{"compound": "hcp Mg", "space_group": "P6_3/mmc", "method": "r2SCAN+rVV10", "density ρ [g/cm^3]": 1.80, "E_compound − E_competing phases [meV/atom]": -1, "cohesive energy E_c [eV per atom]": 1.82, "density of states at the Fermi level [per eV per atom]": 0.36, "experiment": "density 1.75 g/cm³ (hcp, 273 K), cohesive energy 35 kcal/mol (298 K)"}
{"compound": "Co11ZnGa24", "space_group": "I4/mmm", "method": "r²SCAN", "E_form [eV per atom]": -0.16}